crystal, space group, method, remark, formation energy [eV/atom]
Cl6LuSb, C2, r²SCAN+D3(BJ), -, -1.81
La3Zn2, I4/mmm, r2SCAN, -, -0.27
NbIr2, Cmcm, MACE-MPA-0 (machine-learned potential), -, -0.46
Ag2AsCuSe4, I-4, r²SCAN+D3(BJ), -, -0.11
CuMg4Ni, I422, HSE06, -, -0.13
InSnP, F-43m, MS-B86bl, -, 0.41
NbRu3Ti2, P4/mmm, PBEsol, -, -0.57
BaO3Sb, R-3, HSE06, -, -2.01
Hf2Mo2V, R-3m, HSE06, -, 0.13
ordered PdGe0.2Si0.8, P4/mmm, TM, doubtful: it includes the strain energy of another functional's geometry, -0.38
PdNiGeSi, Pmc21, r²SCAN+rVV10, -, -0.40
AuHfIn, Cmcm, rSCAN, doubtful: it includes the strain energy of another functional's geometry, -0.38
AsBrCaSr, R3m, PBEsol, -, -1.62
CaPSc, P4/nmm, r2SCAN, -, -1.08
ordered In1.5Al0.5S3, R3, PBEsol+D3, -, -0.81
Cu5Ti, Cmmm, AM05, doubtful: it includes the strain energy of another functional's geometry, 0.02
CIrNPtSr2, F222, optB86b-vdW, doubtful: it includes the strain energy of another functional's geometry, -0.52
CoY3Zn2, P4/mmm, LDA, doubtful: it includes the strain energy of another functional's geometry, -0.28
Sc6InAgZn4, I4/mmm, PBEsol, -, -0.39
Al3As3Bi2In2, Imm2, MS2, doubtful: it includes the strain energy of another functional's geometry, -0.18
AsMg3P7Sr2, Cm, PET-OMAD-S (machine-learned potential), -, -0.61
Fe3Si2Ti, P-3m1, PBEsol, -, -0.76
Ga7P2As3Sb2, R3m, r2SCAN, -, -0.36
F2La2OSe, R-3m, SevenNet-l3i5 (machine-learned potential), -, -3.48